DFT results

Compound	Space group	Case	Functional	Result
Zr2CN	P4/mmm	-	GGA-PBEsol	a 3.261 Å; unit cell dimension c 4.609 Å
(001)-oriented orthorhombic Na₂S surface	Pnma	16.6 Å thick film	HSE06@PBE	calculated bandgap energy 2.90 eV